Computed values

* FeGa7Pd2 (#139): r2SCAN density 7.61 g/cm³, energy above competing phases 57 meV/atom, cohesive energy 3.53 eV/atom, states at Fermi level 0.31 per eV per atom
* thallium gallium diselenide (TlGaSe2) (#15), (110)-oriented surface: r²SCAN+rVV10 ionization energy 4.71 eV
* CrGdNiSi4Sm (#59), U: 5, valence: 3, element: Sm: r²SCAN+U, with Sm³⁺ and U = 5 eV (remark: with that U on Sm alone) band gap with the 4f electrons by r2SCAN+U 0.00 eV
* CuF6Pd2 (#14): r2SCAN volume 13.1 Å³/atom